First-principles data

- monoclinic hafnium(IV) oxide (P2_1/c), complex of a La atom occupying a Hf lattice site and a Nb atom occupying a Hf lattice site, charge +2, spin 1, about C1 symmetry, nucleus: Hf with 7 O at 2.00 to 2.42 Å, 7.44 Å from the atom with the most spin: DD-PBE0 on HSE06 geometries site spin magnetisation (Voronoi-cell integration) -0.013 electrons
- zinc blende carborundum, Rh atom occupying a Si lattice site, 3C polytype, charge -1, spin 1, about Cs symmetry, nucleus: C with 3 Si at 1.84 to 1.87 Å and 1 Rh at 2.02 Å, 2.02 Å from the atom with the most spin, the lower in isotropic coupling's size of 2 such: r2SCAN on HSE06 geometries (remark: the ground state is unsure) site spin magnetisation (Voronoi-cell integration) 0.101 electrons